{"formula": "CaO3", "sg": "Aea2, #41", "xc": "BEEF-vdW", "effective mass of electrons [mₑ]": 1.50}
{"formula": "ZrNi2In5", "sg": "I4/mmm, #139", "case": "(100) facet, 8.6 Å thin film", "xc": "PBEsol", "computed VBM–CBM gap [eV]": 0.00}
{"formula": "Ti5Nb5Si6", "sg": "Amm2", "xc": "MS-B86bl", "density of electronic states g(E) within roughly 0.4 eV on either side of the Fermi level [states/eV per atom]": 0.755}
{"formula": "Fr2MgSe2", "sg": "Ibam, #72", "xc": "MS-PBEl", "ΔH_f [eV per atom]": -1.26}
{"formula": "K2InCl3", "sg": "Immm", "xc": "MACE-MPA-0 (machine-learned potential)", "G_H [GPa]": 8.31, "Young's modulus (Voigt–Reuss–Hill average) [GPa]": 21.45, "Poisson's ratio (Hill)": 0.291, "longitudinal acoustic velocity (polycrystalline average) [km/s]": 3.386, "transverse acoustic velocity v_T in polycrystalline form [km/s]": 1.838, "θ_D from the mean sound velocity [K]": 189.1}
{"formula": "CsCuSe", "sg": "Cmcm", "xc": "mBEEF", "effective mass of electrons [mₑ]": 0.43}
{"formula": "Y3GeC", "sg": "Cmcm, #63", "case": "(100) facet, 7.4 Å thin film", "xc": "r2SCAN+SOC", "remark": "doubtful: the cells may differ in a second way, such as a distortion that only some of them made, so their differences needn't come from the stated change", "E_surf [J m-2]": 1.25}
{"formula": "HfZrIr3W", "sg": "R3m", "xc": "optB88-vdW", "volume [Å3/atom]": 17.3}